Simulation summary

harmonic transition-state theory on optB88-vdW//rev-vdW-DF2 run on reaction Zr(C2H5)CpCl2* + H* → ZrCpCl2* + C2H6* on Al-terminated D023-ZrAl3(110) (remark: the same calculation in rev-vdW-DF2 missed its lab check on barriers; a bond is so stretched that an adsorbate may be little more than its pieces; the barrier may be far too high, as the path may not begin at the reactant's lowest pose; the path may not begin at the reactant's pose) finished: log10 of the forward rate constant in s⁻¹ (200 °C, per site at unit coverages) = 5.1, log10 of the forward rate constant in s⁻¹ (300 °C, per site at unit coverages) = 6.4, log10 of the forward rate constant in s⁻¹ (400 °C, per site at unit coverages) = 7.4